orthorhombic La5CoSi2 (space group Pbam, no. 55)
functional: r²SCAN
mean Bader atomic volume of lanthanum: 25.9 Å³
mean Bader atomic volume of cobalt: 26.4 Å³
mean Bader atomic volume of silicon: 34.5 Å³

monoclinic Pd2Zn13 (space group C2/m, no. 12)
functional: r²SCAN
mean Bader atomic volume of palladium: 18.1 Å³
mean Bader atomic volume of zinc: 13.7 Å³

triclinic C13H15ClN2O4 (space group P-1, no. 2)
functional: r2SCAN+rVV10
mean Bader atomic volume of carbon: 8.8 Å³
mean Bader atomic volume of hydrogen: 6.1 Å³
mean Bader atomic volume of oxygen: 15.1 Å³
mean Bader atomic volume of nitrogen: 11.9 Å³
mean Bader atomic volume of chlorine: 29.5 Å³

rhombohedral Ba2Pd5Au12 (space group R-3m, no. 166)
functional: r²SCAN
mean Bader atomic volume of barium: 23.8 Å³
mean Bader atomic volume of palladium: 16.6 Å³
mean Bader atomic volume of gold: 20.0 Å³

triclinic C13H9CdN5S5 (space group P-1, no. 2)
functional: r2SCAN+rVV10
mean Bader atomic volume of cadmium: 15.7 Å³
mean Bader atomic volume of carbon: 10.9 Å³
mean Bader atomic volume of nitrogen: 17.0 Å³
mean Bader atomic volume of hydrogen: 5.7 Å³
mean Bader atomic volume of sulfur: 29.0 Å³

LaMnIrSi2 (space group I-4m2)
functional: r²SCAN
mean Bader atomic volume of lanthanum: 20.2 Å³
mean Bader atomic volume of manganese: 12.3 Å³
mean Bader atomic volume of iridium: 23.2 Å³
mean Bader atomic volume of silicon: 16.4 Å³

monoclinic C10H12MnN2O8S2 (space group P2_1/c, no. 14)
functional: r2SCAN+rVV10
mean Bader atomic volume of nitrogen: 14.4 Å³
mean Bader atomic volume of hydrogen: 4.4 Å³
mean Bader atomic volume of manganese: 10.2 Å³
mean Bader atomic volume of carbon: 10.2 Å³
mean Bader atomic volume of oxygen: 17.0 Å³
mean Bader atomic volume of sulfur: 5.1 Å³

BaZnP14 (space group Pnma)
functional: r²SCAN
mean Bader atomic volume of barium: 26.8 Å³
mean Bader atomic volume of zinc: 15.7 Å³
mean Bader atomic volume of phosphorus: 21.6 Å³

hexagonal LiCd3 (space group P6_3/mmc, no. 194)
functional: r²SCAN
mean Bader atomic volume of lithium: 3.8 Å³
mean Bader atomic volume of cadmium: 24.8 Å³

tetragonal Ac2AgO4 (space group I4/mmm, no. 139)
functional: r²SCAN
mean Bader atomic volume of silver: 17.9 Å³
mean Bader atomic volume of actinium: 21.2 Å³
mean Bader atomic volume of oxygen: 14.0 Å³

Rb3Y3SnSe8 (space group R-3m)
functional: r2SCAN+rVV10
mean Bader atomic volume of rubidium: 28.6 Å³
mean Bader atomic volume of yttrium: 15.2 Å³
mean Bader atomic volume of tin: 17.5 Å³
mean Bader atomic volume of selenium: 38.3 Å³

SrCa2Pd9 (space group R-3m)
functional: r²SCAN
mean Bader atomic volume of strontium: 17.8 Å³
mean Bader atomic volume of calcium: 13.4 Å³
mean Bader atomic volume of palladium: 19.8 Å³

V3Cr3B8 (space group Pmm2)
functional: r²SCAN
mean Bader atomic volume of vanadium: 8.0 Å³
mean Bader atomic volume of chromium: 9.0 Å³
mean Bader atomic volume of boron: 7.9 Å³

hexagonal Cs6TlTe4 (space group P6_3mc, no. 186)
functional: r2SCAN+rVV10
mean Bader atomic volume of cesium: 40.4 Å³
mean Bader atomic volume of thallium: 32.0 Å³
mean Bader atomic volume of tellurium: 58.1 Å³

orthorhombic Sr2Pt2ZnAl (space group Ibam, no. 72)
functional: r²SCAN
mean Bader atomic volume of strontium: 20.7 Å³
mean Bader atomic volume of platinum: 37.4 Å³
mean Bader atomic volume of zinc: 15.0 Å³
mean Bader atomic volume of aluminum: 7.7 Å³

C17H16O2S (space group P-1)
functional: r2SCAN+rVV10
mean Bader atomic volume of carbon: 10.7 Å³
mean Bader atomic volume of hydrogen: 6.5 Å³
mean Bader atomic volume of oxygen: 18.2 Å³
mean Bader atomic volume of sulfur: 6.9 Å³

BaCuB2O5 (space group C2)
functional: r²SCAN
mean Bader atomic volume of barium: 23.8 Å³
mean Bader atomic volume of copper: 12.6 Å³
mean Bader atomic volume of boron: 1.7 Å³
mean Bader atomic volume of oxygen: 15.7 Å³

CsCaUI6 (space group P-31c)
functional: r2SCAN+U
mean Bader atomic volume of cesium: 42.4 Å³
mean Bader atomic volume of calcium: 14.8 Å³
mean Bader atomic volume of uranium: 24.5 Å³
mean Bader atomic volume of iodine: 57.1 Å³

monoclinic C10H18Al2N2O12 (space group C2, no. 5)
functional: r2SCAN+rVV10
mean Bader atomic volume of nitrogen: 9.1 Å³
mean Bader atomic volume of hydrogen: 4.2 Å³
mean Bader atomic volume of aluminum: 3.2 Å³
mean Bader atomic volume of carbon: 6.6 Å³
mean Bader atomic volume of oxygen: 16.1 Å³

monoclinic FeAs3O9 (space group Cc, no. 9)
functional: r2SCAN+U
mean Bader atomic volume of iron: 7.6 Å³
mean Bader atomic volume of arsenic: 8.0 Å³
mean Bader atomic volume of oxygen: 16.2 Å³

Cs2Te2 (space group Pbam)
functional: r2SCAN+rVV10
mean Bader atomic volume of cesium: 37.3 Å³
mean Bader atomic volume of tellurium: 50.2 Å³

Ta3Nb4Mn (space group P4/mmm)
functional: r²SCAN
mean Bader atomic volume of tantalum: 18.6 Å³
mean Bader atomic volume of niobium: 17.1 Å³
mean Bader atomic volume of manganese: 15.4 Å³

monoclinic NaAg2ICl8 (space group P2/m, no. 10)
functional: r2SCAN+rVV10
mean Bader atomic volume of sodium: 10.1 Å³
mean Bader atomic volume of silver: 17.6 Å³
mean Bader atomic volume of iodine: 26.6 Å³
mean Bader atomic volume of chlorine: 30.6 Å³

orthorhombic Cs5TaO4F2 (space group Amm2, no. 38)
functional: r2SCAN+rVV10
mean Bader atomic volume of cesium: 35.3 Å³
mean Bader atomic volume of tantalum: 12.8 Å³
mean Bader atomic volume of oxygen: 19.7 Å³
mean Bader atomic volume of fluorine: 17.7 Å³